Simulation summary

interstitial Mn in amorphous Si2N2O, E_F = (E_VBM + E_CBM)/2 / DD-PBE0 on r²SCAN geometries (remark: not checked against measurements; a learned potential made the glass; no lower charge was tried; the guest binds to a flaw of the glass in some cells; this method may prefer other sites) / stable charge state q 0.00 e
SiC [F-43m], Ta on Si's site at the perfect screw dislocation, Burgers vector 1/2⟨110⟩, line along ⟨110⟩, core structure: glide set, reconstructed with a double period, one defect per 12.3 Å of line / HSE06 on r²SCAN geometries (remark: not checked against measurements) / equilibrium charge state q at the dislocation core for E_F = E_VBM + E_g/2 1 e / thermodynamically stable defect charge state in bulk, midgap Fermi level 1 e / Fermi level above the bulk VBM at which the defect at the core changes between charge states +1 and 0 1.98 eV
interstitial Li in amorphous GeS2, E_F = (E_VBM + E_CBM)/2 / r²SCAN (remark: not checked against measurements; a learned potential made the glass; the cell was lower at charge 0, which isn't counted; the guest binds to a flaw of the glass in some cells) / stable charge state q 1 e
interstitial Ru in amorphous TeO2, E_F = (E_VBM + E_CBM)/2 / DD-PBE0 on r²SCAN geometries (remark: not checked against measurements; a learned potential made the glass) / stable charge state q 1 e
interstitial Au in amorphous InGaZnO4, E_F = (E_VBM + E_CBM)/2 / r²SCAN+rVV10 on r²SCAN geometries (remark: not checked against measurements; a learned potential made the glass) / stable charge state q 1 e
interstitial Ti in amorphous Al3O3N, E_F = (E_VBM + E_CBM)/2 / PBEsol on r²SCAN geometries (remark: not checked against measurements; a learned potential made the glass) / stable charge state q 4 e
an extra Na atom in amorphous Sc2O3, Fermi level at mid-gap / r²SCAN (remark: not checked against measurements; a learned potential made the glass) / stable charge state q 1 e
an extra Pt atom in amorphous Si2N2O, Fermi level at mid-gap / r²SCAN (remark: not checked against measurements; a learned potential made the glass; the guest binds to a flaw of the glass in some cells) / stable charge state q 0.00 e
Si [#227], Ag substituting for Si at the Lomer dislocation, Burgers vector 1/2⟨110⟩, line along ⟨110⟩, glide plane (001), core structure: 5/7 ring, one defect per 15.4 Å of line / HSE06 on r²SCAN geometries (remark: not checked against measurements; the crystal between the cell's cores is strongly sheared) / equilibrium charge state q at the dislocation core for E_F = E_VBM + E_g/2 -1 e / thermodynamically stable defect charge state in bulk, midgap Fermi level 0.00 e / Fermi level above the bulk VBM at which the defect at the core changes between charge states 0 and -1 0.38 eV / Fermi level above the bulk VBM at which the defect at the core changes between charge states -1 and -2 0.80 eV / Fermi level above the bulk VBM at which the defect in the bulk changes between charge states +1 and 0 0.16 eV / Fermi level above the bulk VBM at which the defect in the bulk changes between charge states 0 and -1 0.78 eV
C [#227], germanium on the carbon site at the undissociated 60° dislocation, Burgers vector 1/2⟨110⟩, line along ⟨110⟩, glide plane (111), core structure: glide set, with a 5/7 ring and its core atoms paired along the line, one defect per 10.1 Å of line / HSE06 on r²SCAN geometries (remark: not checked against measurements) / equilibrium charge state q at the dislocation core for E_F = E_VBM + E_g/2 0.00 e / thermodynamically stable defect charge state in bulk, midgap Fermi level 0.00 e / Fermi level above the bulk VBM at which the defect at the core changes between charge states 0 and -1 3.50 eV
interstitial Co in amorphous Na2Si2O5, E_F = (E_VBM + E_CBM)/2 / HSE06 on r²SCAN geometries (remark: not checked against measurements; a learned potential made the glass) / stable charge state q 2 e
Zr dissolved interstitially in a-SiCN:H with 39% H, E_F = (E_VBM + E_CBM)/2 / DD-PBE0 on r²SCAN geometries (remark: not checked against measurements; the glass is a bond-switching model; no lower charge was tried) / stable charge state q 0.00 e